DFT results

Cs2SnHgBr6 (R-3, #148), neutral Br self-interstitial, 30 atoms/cell / DFT-HSE06 (remark: doubtful) / calculated widest band gap in the vicinity of the Fermi level: 0.606 eV